Calculated properties

Formula & Case & Theory & Remark & Result \\
\hline
pristine Mo(110) & intact adsorbed MoCl5, at a coverage of 0.89/nm² & r²SCAN on r²SCAN+rVV10 geometries & may be in another magnetic state; at best metastable, as a reacted form is lower & work function with the adsorbate 5.51 eV \\
B-substituted Al$_{3}$Ti(110) (Al-terminated, one Al → B, site depth 4.0 Å) & - & rev-vdW-DF2 & this method missed its lab check on pure metals & substitution energy (B taken from gaseous BH3 minus 3/2 H2, Al returned to solid Al) 0.34 eV \\
isolated Cu⁰–W⁰ atom pair & most stable electronic state found, E = 0 for the dissociated atoms & scalar-relativistic CCSD(T) & not checked against measurements; lacks spin-orbit coupling, which matters here; less sure, as one determinant describes the pair poorly & interaction energy (1 Å apart) 145.6 eV; interaction energy (1.8 Å apart) 1.810 eV \\
pristine Rh(111) & N atom (in H3N2; bonded to H and N, and to 2 Rh of the surface) of the adsorbed product of the step N2H4 → NHNH2* + H* (N2H4 dissociates at a bond to H), at a coverage of 1.01/nm² & r²SCAN ΔSCF on r²SCAN+rVV10 geometries & not checked against measurements; the product may have lower forms & core-level N 1s binding-energy shift (relative to N bonded to 2 H and N in gaseous N2H4, after adding the adsorbate-free surface's work function) -1.55 eV; initial-state part of the N 1s shift (relative to N bonded to 2 H and N in gaseous N2H4, after adding the adsorbate-free surface's work function) 2.91 eV; final-state (screening) part of the N 1s shift (relative to N bonded to 2 H and N in gaseous N2H4, after adding the adsorbate-free surface's work function) -4.46 eV \\